Computed values

Compound  Case  Theory  Change in the cell's outward dipole (with the products adsorbed, from the surface before the step) [e Å]
F-terminated Si(100)-(2×1) (one F per dimer atom)  etch step F2(g) → F (on a further Si and a further Si) + F (on the site's neighbour Si), with the surface's Si-Si parted (the first reaction of F2 near the Si-Si dimer bond of (*Si)2(*SiF)SiF; biaxially strained by -2%), 1.14 nm² cell  r²SCAN+rVV10  -0.02
α-cristobalite SiO2(101) slab terminated with F at an areal density of 4.9 nm⁻²  etch step (*O)3SiF + CF4(g) → (*O)2SiF2 + *OCF3 (CF4 breaking the Si-O back bond), 1.63 nm² cell  r²SCAN+rVV10  -0.04